DFT results

| compound | case | functional | remark | lower limit of the common logarithm of the Ru(0001)-to-SiO2 uptake-rate ratio at 150 °C | lower limit of the common logarithm of the Ru(0001)-to-SiO2 uptake-rate ratio at 250 °C | upper limit of log10(R_Ru(0001)/R_SiO2) for uptake at 150 °C | upper limit of log10(R_Ru(0001)/R_SiO2) for uptake at 250 °C |
|---|---|---|---|---|---|---|---|
| bare Ru(0001) as against amorphous SiO2 with 4.1 × 10¹⁴ OH/cm² | initial uptake of (1-ethyl-1,4-cyclohexadiene)(ethylbenzene)ruthenium after the inhibitor butylphosphonic acid (100 Pa; a layer with a one-molecule gap in each cell wherever it stays), at 10 Pa precursor | transition-state theory on rev-vdW-DF2//r2SCAN+rVV10 (no better than guessing on published processes) | this method missed its lab check on sticking probabilities; first steps on ideal surfaces, not a film's selectivity; one patch of a glass that a learned potential made; the limits are for a further step that takes 1 s or no time; the reference surface relaxed to a lower form; the slab has a lower form; this approach missed its lab check on selectivity; uptake on Ru(0001) may be too low; uptake on SiO2 is rough | -32.4 | -25.7 | -25.2 | -20.6 |